{"formula": "unsupported (-111) nanosheet comprising 6 cationic layers of m-HfO2 (P21/c)", "case": "with 2 H2O taken up on each face, doped with 1 Ti for Hf per 44 Å² cell, dopants in the middle layers", "xc": "r²SCAN on r²SCAN+rVV10 geometries", "remark": "not checked against measurements", "dopant solution energy (rutile TiO2 consumed, monoclinic HfO2 formed) [eV per Ti]": 0.317}